Simulation summary

AlBe₂CuO₄ in P-3m1, #164 by PBEsol, quasi-harmonic to first order → average linear thermal expansion coefficient at 300 K (PBEsol) 6.1 10⁻⁶/K, average αL (PBEsol, 300–1000 K) 8.7 10⁻⁶/K, thermodynamic Gruneisen parameter γth from PBEsol at T = 300 K 1.12, isochoric thermal pressure coefficient at 300 K calculated with the PBEsol functional 3.46 MPa/K